Task: estimate the derived from the Boltzmann equation for a metal (on r²SCAN's electron-phonon coupling, with PBEsol's spin-orbit correction) result for B2 IrAl (space group Pm3̄m) (spin-orbit: if heavy).
Answer: electronic thermal conductivity at room temperature 163 W m⁻¹ K⁻¹